compound; space group; system; method; result
Cu5Tm2Ca2O10; P2_1/c, No. 14; temperature: 300; Boltzmann equation in r2SCAN+U; "mean width of the phonons, as a share of their frequency, in r2SCAN+U at 300 K 2.3 %; share of the lattice thermal conductivity that is tunnelling between modes at 300 K by the Boltzmann equation in r2SCAN+U 16.96 %"
lithium vanadium oxyfluoride (Li2VO2F); P-3m1, No. 164; temperature: 300; Boltzmann equation in r2SCAN+U; "mean width of the phonons, as a share of their frequency, in r2SCAN+U at 300 K 3.7 %; share of the lattice thermal conductivity that is tunnelling between modes at 300 K by the Boltzmann equation in r2SCAN+U 6.67 %"
V4SrO9; P4/n, No. 85; temperature: 300; Boltzmann equation in r2SCAN+U; "mean width of the phonons, as a share of their frequency, in r2SCAN+U at 300 K 1.3 %; share of the lattice thermal conductivity that is tunnelling between modes at 300 K by the Boltzmann equation in r2SCAN+U 8.32 %"
V3Ni2BiAg2O12; I4_1/acd, No. 142; temperature: 300; Boltzmann equation in r2SCAN+U; "mean width of the phonons, as a share of their frequency, in r2SCAN+U at 300 K 6.3 %; share of the lattice thermal conductivity that is tunnelling between modes in r2SCAN+U at 300 K 70 %"
TaNi2La3O9; P2_1/c, No. 14; temperature: 300; Boltzmann equation in r2SCAN+U; "mean width of the phonons, as a share of their frequency, in r2SCAN+U at 300 K 2.7 %; share of the lattice thermal conductivity that is tunnelling between modes in r2SCAN+U at 300 K 22 %"
Ca2AgNi2V3O12; P21/c; temperature: 300; Boltzmann equation in r2SCAN+U; "mean width of the phonons, as a share of their frequency, in r2SCAN+U at 300 K 4.0 %; share of the lattice thermal conductivity that is tunnelling between modes in r2SCAN+U at 300 K 60 %"
Mo2ZnF8; P-1, No. 2; temperature: 300; Boltzmann equation in r2SCAN+U; "mean width of the phonons, as a share of their frequency, in r2SCAN+U at 300 K 3.6 %; share of the lattice thermal conductivity that is tunnelling between modes at 300 K by the Boltzmann equation in r2SCAN+U 10.62 %"
W2V2BiSmO12; P2_1, No. 4; temperature: 300; Boltzmann equation in r2SCAN+U; "mean width of the phonons, as a share of their frequency, in r2SCAN+U at 300 K 2.3 %; share of the lattice thermal conductivity that is tunnelling between modes at 300 K by the Boltzmann equation in r2SCAN+U 21.68 %"
VCo2O4; P4_1, No. 76; temperature: 300; Boltzmann equation in r2SCAN+U; "mean width of the phonons, as a share of their frequency, in r2SCAN+U at 300 K 2.2 %; share of the lattice thermal conductivity that is tunnelling between modes at 300 K by the Boltzmann equation in r2SCAN+U 5.59 %"
CdV4O9; P4/n; temperature: 300; Boltzmann equation in r2SCAN+U; "mean width of the phonons, as a share of their frequency, in r2SCAN+U at 300 K 1.8 %; share of the lattice thermal conductivity that is tunnelling between modes at 300 K by the Boltzmann equation in r2SCAN+U 10.76 %"
Al2Fe2As2O9; Pbam, No. 55; temperature: 300; Boltzmann equation in r2SCAN+U; "mean width of the phonons, as a share of their frequency, in r2SCAN+U at 300 K 1.6 %; share of the lattice thermal conductivity that is tunnelling between modes at 300 K by the Boltzmann equation in r2SCAN+U 6.00 %"
Cu2Ac2O5; Pbam, No. 55; temperature: 300; Boltzmann equation in r2SCAN+U; "mean width of the phonons, as a share of their frequency, in r2SCAN+U at 300 K 3.3 %; share of the lattice thermal conductivity that is tunnelling between modes at 300 K by the Boltzmann equation in r2SCAN+U 12.96 %"
Cu2BaGe2O7; Pnma, No. 62; temperature: 300; Boltzmann equation in r2SCAN+U; "mean width of the phonons, as a share of their frequency, in r2SCAN+U at 300 K 1.8 %; share of the lattice thermal conductivity that is tunnelling between modes in r2SCAN+U at 300 K 16 %"
Ti5V2O13; P-1; temperature: 300; Boltzmann equation in r2SCAN+U; "mean width of the phonons, as a share of their frequency, in r2SCAN+U at 300 K 4.2 %; share of the lattice thermal conductivity that is tunnelling between modes at 300 K by the Boltzmann equation in r2SCAN+U 31.51 %"
MoTaO4; I4_1md, No. 109; temperature: 300; Boltzmann equation in r2SCAN+U; "mean width of the phonons, as a share of their frequency, in r2SCAN+U at 300 K 1.1 %; share of the lattice thermal conductivity that is tunnelling between modes at 300 K by the Boltzmann equation in r2SCAN+U 2.28 %"
Fe2MgF6; Pnnm, No. 58; temperature: 300; Boltzmann equation in r2SCAN+U; "mean width of the phonons, as a share of their frequency, in r2SCAN+U at 300 K 3.4 %; share of the lattice thermal conductivity that is tunnelling between modes at 300 K by the Boltzmann equation in r2SCAN+U 13.99 %"